{"formula": "Ag₁₄AuPd", "sg": "Amm2, #38", "case": "197Au Mössbauer effect", "xc": "r²SCAN", "quadrupole splitting (Au) [mm/s]": -0.85, "field gradient Vzz (Au) [×10²¹ V/m²]": -7.99, "field gradient's asymmetry (Au)": 0.01}
{"formula": "AuK₃S₁₃", "sg": "P2/c, #13", "case": "197Au Mössbauer effect", "xc": "r2SCAN+rVV10", "quadrupole splitting (Au) [mm/s]": 2.03, "field gradient Vzz (Au) [×10²¹ V/m²]": 19.1, "field gradient's asymmetry (Au)": 0.07}
{"formula": "Ag₂Au₂La", "sg": "I4/mmm, #139", "case": "197Au Mössbauer effect", "xc": "r²SCAN", "quadrupole splitting (Au) [mm/s]": -3.03, "field gradient Vzz (Au) [×10²¹ V/m²]": -28.6, "field gradient's asymmetry (Au)": 0.00}
{"formula": "AuInSnS3", "sg": "Cmcm", "case": "197Au Mössbauer spectrum", "xc": "r²SCAN", "quadrupole splitting (Au) [mm/s]": -4.59, "field gradient Vzz (Au) [×10²¹ V/m²]": -43.3, "field gradient's asymmetry (Au)": 0.01}
{"formula": "In₂IrZn", "sg": "P6₃/mmc, #194", "case": "193Ir Mössbauer effect", "xc": "r²SCAN", "quadrupole splitting (Ir) [mm/s]": 0.61, "field gradient Vzz (Ir) [×10²¹ V/m²]": 3.96, "field gradient's asymmetry (Ir)": 0.00}
{"formula": "Ag₉Au₂Sb", "sg": "P4/mmm, #123", "case": "197Au Mössbauer effect", "xc": "r²SCAN", "quadrupole splitting (Au) [mm/s]": 0.23}
{"formula": "ScAu2Zn4", "sg": "P42/mnm", "case": "197Au Mössbauer spectrum", "xc": "r²SCAN", "quadrupole splitting (Au) [mm/s]": 2.65, "field gradient Vzz (Au) [×10²¹ V/m²]": 23.6, "field gradient's asymmetry (Au)": 0.59}
{"formula": "CoAuTe4", "sg": "C2/m", "case": "197Au Mössbauer spectrum", "xc": "r2SCAN+rVV10", "quadrupole splitting (Au) [mm/s]": -2.33, "field gradient Vzz (Au) [×10²¹ V/m²]": -21.9, "field gradient's asymmetry (Au)": 0.12}
{"formula": "Ir₄Zn₅", "sg": "I4/mmm, #139", "case": "193Ir Mössbauer effect", "xc": "r²SCAN", "quadrupole splitting (Ir) [mm/s]": 1.05, "field gradient Vzz (Ir) [×10²¹ V/m²]": 6.76, "field gradient's asymmetry (Ir)": 0.24}
{"formula": "Au₂Ir₂Mg₇", "sg": "P1̄, #2", "case": "197Au Mössbauer effect", "xc": "r²SCAN", "quadrupole splitting (Au) [mm/s]": -2.48, "field gradient Vzz (Au) [×10²¹ V/m²]": -22.7, "field gradient's asymmetry (Au)": 0.40}
{"formula": "AuPt₉Ti₂", "sg": "P4/mmm, #123", "case": "197Au Mössbauer effect", "xc": "r²SCAN", "quadrupole splitting (Au) [mm/s]": 0.65, "field gradient Vzz (Au) [×10²¹ V/m²]": 6.10, "field gradient's asymmetry (Au)": 0.00}
{"formula": "IrNSr₂", "sg": "P4/mmm, #123", "case": "193Ir Mössbauer effect", "xc": "r2SCAN+rVV10", "quadrupole splitting (Ir) [mm/s]": -8.76, "field gradient Vzz (Ir) [×10²¹ V/m²]": -56.8, "field gradient's asymmetry (Ir)": 0.00}